DFT results

Formula  System  Method  Remark  log10(k/s⁻¹) from the adsorbed state at 400 °C
OH-terminated a-WO3 (4.1 OH/nm²) as a model for tungsten native oxide  reaction MoCl5 → MoCl4* + Cl* at a full inhibitor layer of ethanol (bound by EtOH + OH* → C2H5O* + H2O; 3.4 per nm²), 1.46 nm² cell, gas at 10 Pa  transition-state theory on HSE06-D3(BJ)//r2SCAN+rVV10  not checked against measurements; one patch of a glass that a learned potential made; with estimated vibrations  12.3